Calculated properties

Formula; Space group; System; Method; E_vac − E_CBM [eV]; experiment
CuPt-ordered Ga0.5Al0.5As(11-20) surface; -; 10.0 Å thick film; rSCAN; 4.42; -
InGaAl2N4(100) surface; I-4; 9.2 Å thick film; HSE06@PBE; 4.11; -
PbTe; P63/mmc; (010) surface, 11.6 Å film; HSE06; 4.19; PbTe (Fm-3m): electron affinity 4.6 eV
wurtzite indium(III) antimonide(10-10) surface; -; 4.0 Å thick film; WC; 3.54; InSb (zincblende, F-43m): electron affinity 4.69 eV (300 K)
beta-GaS; P63/mmc; sheet, 2 layers; PBE+D3; 3.78; -
wurtzite CdS; P63mc; (11-20) surface, 4.2 Å film; PBEsol; 3.67; CdS (P63mc): electron affinity 4.5 eV (n-type)
4H-tin(IV) sulfide; -; sheet, 3-layer; HSE06@PBE; 5.09; SnS2 (P-3m1): electron affinity 4.24 eV
zirconium oxide (ZrO2); Pnma; (010) facet, 6.8 Å thick film; AM05; 2.06; ZrO2 (phase not stated): electron affinity 2.07 eV